{"formula": "Ga₅AlAs₆", "sg": "P31m", "xc": "PBEsol", "formation energy [eV/atom]": -0.3}
{"formula": "InAl₅AsSb₅", "sg": "P3m1", "case": "-1.5% biaxial strain in the (11-20) plane", "xc": "GLLB-SC", "theoretical bandgap [eV]": 1.0}
{"formula": "Ba₃SrTaNbO₉", "sg": "P3m1", "xc": "PBEsol", "remark": "doubtful: two programs disagree under PBEsol", "electron effective mass [m_0]": 0.76}
{"formula": "KNaCu₂Se₂", "sg": "P-3m1", "case": "-2% biaxial strain in the (0001) plane", "xc": "PET-OMAD-S+D3(BJ) (machine-learned potential)", "strain energy [meV atom⁻¹]": 9.076, "average in-plane normal stress (+ tensile, − compressive) [GPa]": -3.814}